Q: What does DFT (r2SCAN) give for AlPtSi in Pnma?
A: The mass density is 9.17 g cm⁻³, the atomization energy per atom is 5.23 eV per atom and the density of states at the Fermi energy is 0.375 per eV per atom.

Experimentally, BiCl3 (phase not stated) has a formation enthalpy of -379 kJ/mol (298 K).
Task: estimate the r2SCAN+D4 result for BiCl3 in P-3.
Answer: E_form -1.2 eV per atom